Simulation summary

Task: estimate the GGA-PBEsol result for ordered Sn<sub>0.5</sub>Ge<sub>0.5</sub>Se<sub>2</sub> in No. 14 (remark: doubtful).
Answer: density of states within about 0.4 eV of the Fermi level 0.232 states/eV per atom

Q: What does GGA-PBEsol give for K<sub>2</sub>W<sub>3</sub>O<sub>9</sub> in No. 164 (-0.5% uniaxial strain along [11-20])?
A: The density of states within about 0.4 eV of the Fermi level is 0.164 states/eV per atom, the energy relative to the unstrained cell is 0.321 meV/atom and the uniaxial stress, positive in tension is -1.452 GPa.

Q: What does r2SCAN+rVV10 give for WSn2NbS8 in P3m1 (remark: doubtful)?
A: The density of states within about 0.4 eV of the Fermi level is 0.223 states/eV per atom.

Task: estimate the r²SCAN result for Hg4TeO7 in F-43m.
Answer: density of states within about 0.4 eV of the Fermi level 0.212 states/eV per atom

Task: estimate the GGA-PBEsol result for Nb<sub>3</sub>W<sub>3</sub>C<sub>5</sub> in No. 8 (-0.8% biaxial strain in the (001) plane).
Answer: density of states within about 0.4 eV of the Fermi level 0.421 states/eV per atom

Task: estimate the GGA-PBEsol result for Ta<sub>3</sub>SnS<sub>6</sub> in No. 193 (-0.8% biaxial strain in the (11-20) plane) (remark: doubtful).
Answer: density of states within about 0.4 eV of the Fermi level 0.257 states/eV per atom

Task: estimate the RPBE result for Nb<sub>4</sub>C<sub>3</sub>Hf in No. 194 (-1.5% biaxial strain in the (0001) plane).
Answer: density of states within about 0.4 eV of the Fermi level 0.531 states/eV per atom

Q: What does PBE+D3(BJ) give for BiSbS2 in P3m1?
A: The density of states within about 0.4 eV of the Fermi level is 0.120 states/eV per atom.

Task: estimate the SCAN result for Ti<sub>3</sub>NbSi<sub>8</sub> in No. 21.
Answer: density of states within about 0.4 eV of the Fermi level 0.263 states/eV per atom

Task: estimate the WC result for MnPt<sub>2</sub>Ni<sub>9</sub> in No. 123.
Answer: density of states within about 0.4 eV of the Fermi level 1.393 states/eV per atom, spin polarisation near the Fermi level -36.63 % and largest spin moment on one atom 3.274 μB

Q: What does r²SCAN give for NiAs in Cmc21?
A: The density of states within about 0.4 eV of the Fermi level is 0.488 states/eV per atom.

Task: estimate the LDA result for ZrPt<sub>2</sub>Si<sub>3</sub> in No. 26.
Answer: density of states within about 0.4 eV of the Fermi level 0.424 states/eV per atom

Q: What does GGA-PBEsol give for Au<sub>3</sub>In<sub>5</sub>Sn<sub>3</sub>Sb in No. 38?
A: The density of states within about 0.4 eV of the Fermi level is 0.428 states/eV per atom.

Q: What does PBE+D3 give for ordered Sn<sub>0.75</sub>Ge<sub>0.25</sub>Te<sub>2</sub> in No. 10?
A: The density of states within about 0.4 eV of the Fermi level is 0.581 states/eV per atom.

Task: estimate the GGA-PBE result for Cu<sub>3</sub>SSe<sub>2</sub> in No. 156.
Answer: density of states within about 0.4 eV of the Fermi level 0.353 states/eV per atom

Q: What does rev-vdW-DF2 give for TiMo<sub>3</sub>S<sub>8</sub> in No. 187 (-3% biaxial strain in the (0001) plane) (remark: doubtful: the average over energy may be far from the value at the Fermi level itself, and can even change the other way)?
A: The density of states within about 0.4 eV of the Fermi level is 0.147 states/eV per atom.